Calculated properties

## TiCo2Al2 (I4/mmm)
r²SCAN results
magnetization M: 0.66 μB per atom